{"formula": "tetragonal Al₅P₃Sb₂", "sg": "I-4m2", "xc": "r2SCAN", "remark": "doubtful", "harmonic mean of the directional hole effective masses [m_0]": 0.317}
{"formula": "tetragonal Pb₂SSe", "sg": "I-42d", "xc": "r2SCAN", "remark": "doubtful", "harmonic mean of the directional hole effective masses [m_0]": 0.594}
{"formula": "trigonal Ta₂LiNaS₄", "sg": "P-3m1", "xc": "r2SCAN", "harmonic mean of the directional hole effective masses [m_0]": 0.574}
{"formula": "LaScO3", "sg": "P21/m", "xc": "LDA", "remark": "doubtful", "harmonic mean of the directional hole effective masses [m_0]": 2.240}
{"formula": "trigonal GaInBP₃", "sg": "P3m1", "xc": "mTASK", "harmonic mean of the directional hole effective masses [m_0]": 0.270}
{"formula": "tetragonal Ga₂SrSiN₄", "sg": "I-42m", "xc": "r2SCAN", "harmonic mean of the directional hole effective masses [m_0]": 1.276}
{"formula": "tetragonal MoBaSe₄", "sg": "I4₁/a", "xc": "r2SCAN", "harmonic mean of the directional hole effective masses [m_0]": 1.004}
{"formula": "rhombohedral BeMg₃S₄", "sg": "R-3m", "xc": "LDA", "remark": "doubtful", "harmonic mean of the directional hole effective masses [m_0]": 0.543}
{"formula": "monoclinic CdRuSrH₆", "sg": "Cm", "xc": "r2SCAN", "remark": "doubtful", "harmonic mean of the directional hole effective masses [m_0]": 5.882}
{"formula": "trigonal HgPb₅Se₃Te₃", "sg": "P3m1", "xc": "r2SCAN", "harmonic mean of the directional hole effective masses [m_0]": 0.309}
{"formula": "tetragonal AlGaLi₂O₄", "sg": "I-4", "xc": "WC", "remark": "doubtful", "harmonic mean of the directional hole effective masses [m_0]": 3.140}
{"formula": "Au3Al2GaSe6", "sg": "C2/m", "xc": "r2SCAN", "remark": "doubtful", "harmonic mean of the directional hole effective masses [m_0]": 0.498}
{"formula": "tetragonal Ga₃BP₄", "sg": "P-4m2", "xc": "PBEsol", "harmonic mean of the directional hole effective masses [m_0]": 0.231, "shear modulus (VRH average) [GPa]": 63.10, "Young's modulus (Voigt–Reuss–Hill average) [GPa]": 156.2, "second-order elastic constant C11 [GPa]": 188.3, "second-order elastic constant C12 [GPa]": 36.63}
{"formula": "orthorhombic AlGaInP₃", "sg": "Imm2", "xc": "LDA", "harmonic mean of the directional hole effective masses [m_0]": 0.228}
{"formula": "monoclinic AgCuLiCsBr₄", "sg": "C2", "xc": "BLYP", "harmonic mean of the directional hole effective masses [m_0]": 1.380, "highest zone-center phonon frequency of the computed cell [cm⁻¹]": 299.1, "alloy formation enthalpy from the I222 parent compounds CsLiCu₂Br₄ and CsLiAg₂Br₄ [meV/atom]": 1.801}
{"formula": "monoclinic ScSeF", "sg": "C2/m", "xc": "LDA", "harmonic mean of the directional hole effective masses [m_0]": 0.675}
{"formula": "rhombohedral LaNa₂KI₆", "sg": "R3", "xc": "TASK", "remark": "doubtful", "harmonic mean of the directional hole effective masses [m_0]": 4.533}
{"formula": "trigonal Ba₂H₃Cl", "sg": "P-3m1", "xc": "mBEEF", "remark": "doubtful", "harmonic mean of the directional hole effective masses [m_0]": 0.503}
{"formula": "Ca2MgCdO4", "sg": "Cmmm", "xc": "SG4", "remark": "doubtful", "harmonic mean of the directional hole effective masses [m_0]": 0.852}
{"formula": "orthorhombic RbLi₂PSe₂S₂", "sg": "Fmm2", "xc": "r2SCAN", "harmonic mean of the directional hole effective masses [m_0]": 1.524, "highest zone-center phonon frequency of the computed cell [cm⁻¹]": 541.2, "alloy formation enthalpy from the I-42m parent compounds Li₂RbPS₄ and Li₂RbPSe₄ [meV/atom]": 4.216}
{"formula": "rhombohedral CdCa₂SeO₆", "sg": "R-3", "xc": "SCAN+rVV10", "remark": "doubtful", "harmonic mean of the directional hole effective masses [m_0]": 2.533}
{"formula": "Bi3SbTe4Br4", "sg": "Cm", "xc": "HSE06+D3(BJ)", "harmonic mean of the directional hole effective masses [m_0]": 0.808, "shear modulus (VRH average) [GPa]": 10.76, "Young's modulus (Voigt–Reuss–Hill average) [GPa]": 27.91, "highest zone-center phonon frequency of the computed cell [cm⁻¹]": 177.4, "alloy formation enthalpy from the P21/m parent compounds SbTeBr and BiTeBr [meV/atom]": -1.051, "Poisson's ratio from the Hill-averaged bulk and shear moduli": 0.296}
{"formula": "monoclinic K₂TlCsI₄", "sg": "P2/m", "xc": "r2SCAN+rVV10", "remark": "doubtful", "harmonic mean of the directional hole effective masses [m_0]": 1.993}
{"formula": "monoclinic AlAgSeTe", "sg": "Cc", "xc": "PBEsol", "harmonic mean of the directional hole effective masses [m_0]": 0.250, "shear modulus (VRH average) [GPa]": 17.98, "Young's modulus (Voigt–Reuss–Hill average) [GPa]": 48.67, "highest zone-center phonon frequency of the computed cell [cm⁻¹]": 344.5, "Poisson's ratio from the Hill-averaged bulk and shear moduli": 0.353, "polycrystalline longitudinal sound velocity [km/s]": 3.872}
{"formula": "CsZn4P2As", "sg": "P4/mmm", "xc": "r2SCAN", "harmonic mean of the directional hole effective masses [m_0]": 0.334}
{"formula": "tetragonal HgMgS₂", "sg": "I-42d", "xc": "PBEsol", "harmonic mean of the directional hole effective masses [m_0]": 0.457, "shear modulus (VRH average) [GPa]": 16.71, "Young's modulus (Voigt–Reuss–Hill average) [GPa]": 45.78, "second-order elastic constant C11 [GPa]": 69.52, "second-order elastic constant C12 [GPa]": 51.76, "second-order elastic constant C13 [GPa]": 52.76}
{"formula": "hexagonal AsTeCl", "sg": "P6₃mc", "xc": "GAM", "harmonic mean of the directional hole effective masses [m_0]": 0.760}
{"formula": "Al5Bi3Se3", "sg": "Pmm2", "xc": "MS1", "harmonic mean of the directional hole effective masses [m_0]": 0.135}
{"formula": "SrVNO2", "sg": "P4mm", "xc": "HSE06", "remark": "doubtful", "harmonic mean of the directional hole effective masses [m_0]": 1.336}
{"formula": "rhombohedral Al₄In₃P₃As₄", "sg": "R3m", "xc": "r2SCAN+rVV10", "harmonic mean of the directional hole effective masses [m_0]": 0.261}
{"formula": "monoclinic Bi₄S₅Te", "sg": "C2/m", "xc": "TM", "remark": "doubtful", "harmonic mean of the directional hole effective masses [m_0]": 0.332}
{"formula": "AgCuCdSiTe4", "sg": "I-4", "xc": "r2SCAN", "harmonic mean of the directional hole effective masses [m_0]": 0.207}